First-principles data

crystal	symmetry	functional	splitting between the lowest singlet and the first non-dark singlet [meV]
orthorhombic SrBa2O3	Immm, No. 71	the Bethe-Salpeter equation (on r²SCAN's bands)	148